crystal  space group  case  functional  remark  result
C4H6  C2/m, No. 12  -2.25% biaxial strain in the (001) plane, other dimensions held  DFT (LDA)  -  E_strain 1.466 meV/atom; mean in-plane stress (negative in compression) -1.503 GPa
Sr2CuPd3P4  P-4m2, No. 115  +1.5% biaxial strain in the (001) plane  PET-OMat-S (machine-learned potential)  -  E_strain 3.082 meV/atom; mean in-plane stress (negative in compression) 1.748 GPa
CaGeO3 wollastonite  -  +2.4% biaxial strain in the (001) plane  DFT-PBEsol  -  E_strain 7.659 meV/atom; mean in-plane stress (negative in compression) 3.683 GPa
AlB2-type HfB2  P6/mmm  +2% uniaxial strain along [0001]  CHGNet 0.3.0 (machine-learned potential)  -  E_strain 2.894 meV/atom; applied uniaxial stress (σ > 0 for tension) 4.642 GPa
Y3PdIn5  P-62m, No. 189  +1.5% uniaxial strain along [1-100]  PET-MAD-S 1.6 (machine-learned potential)  -  E_strain 1.536 meV/atom; applied uniaxial stress (σ > 0 for tension) 1.422 GPa
Rb2SrSn2S4  C2/m, No. 12  +2% biaxial strain in the (001) plane  PET-OMAD-S (machine-learned potential)  -  E_strain 3.327 meV/atom; mean in-plane stress (negative in compression) 0.877 GPa
Ba3SrGe2O8  Amm2, No. 38  +3% shear strain between [100] and [010]  PET-OMat-S (machine-learned potential)  -  E_strain 1.975 meV/atom; τ 1.404 GPa
wurtzite ZnS  P63mc  +1.2% shear strain between [1-100] and [11-20]  Stillinger-Weber (force field)  -  E_strain 0.199 meV/atom; τ 0.266 GPa
YPd5Al4  P4/mmm, No. 123  -0.75% uniaxial strain along [100]  MACE-MPA-0 (machine-learned potential)  -  E_strain 0.170 meV/atom; applied uniaxial stress (σ > 0 for tension) -0.465 GPa
Ba2CoAuN  P4/mmm, No. 123  +1% biaxial strain in the (001) plane  DFT-r2SCAN  doubtful  E_strain 1.716 meV/atom
Ba5As3  P6_3/mcm, No. 193  +4.5% biaxial strain in the (0001) plane  MACE-MPA-0 (machine-learned potential)  -  E_strain 26.28 meV/atom; mean in-plane stress (negative in compression) 2.249 GPa
Pb5Ge2Sn3  Imm2, No. 44  +2% biaxial strain in the (010) plane  PET-MAD-S 1.6 (machine-learned potential)  -  E_strain 5.766 meV/atom; mean in-plane stress (negative in compression) 1.268 GPa
Au4InSb3  Cmmm  -1.5% biaxial strain in the (010) plane  MACE-MPA-0 (machine-learned potential)  -  E_strain 5.002 meV/atom; mean in-plane stress (negative in compression) -2.354 GPa
TaMoCo4Al2  P4/mmm, No. 123  +0.75% biaxial strain in the (001) plane  MACE-MPA-0 (machine-learned potential)  -  E_strain 0.250 meV/atom; mean in-plane stress (negative in compression) 0.440 GPa
HgMg2S2Te  P3m1, No. 156  +1% uniaxial strain along [0001]  DFT (LDA)  -  E_strain 0.450 meV/atom; applied uniaxial stress (σ > 0 for tension) 0.555 GPa
Zr5Sb4  P6_3/mcm, No. 193  -3% biaxial strain in the (11-20) plane, other dimensions held  PET-OMAD-S (machine-learned potential)  -  E_strain 33.24 meV/atom; mean in-plane stress (negative in compression) -8.986 GPa